Computed values

Crystal & Space group & System & Theory & Remark & Result \\
\hline
monoclinic Bi$_{3}$SbSeTe$_{5}$ & Pm & - & r2SCAN+D3(BJ) & - & directionally averaged hole effective mass (harmonic mean) 0.154 m_0; median photon energy of the optical transitions 2.207 eV; energy of mixing ΔE$_{mix}$ (reference states: Sb$_{4}$SeTe$_{5}$ and Bi$_{4}$SeTe$_{5}$, both in space group P2/m) 3.021 meV/atom \\
PdSeO3 & C2/m & sheet, 3 layers & rVV10 & - & directionally averaged hole effective mass (harmonic mean) 1.841 m_0 \\
tetragonal TaNaN$_{2}$ & I$\bar{4}$2d & - & HISS & doubtful & directionally averaged hole effective mass (harmonic mean) 1.248 m_0 \\
CaLi4P2 & C2/m & - & r2SCAN & - & directionally averaged hole effective mass (harmonic mean) 0.443 m_0 \\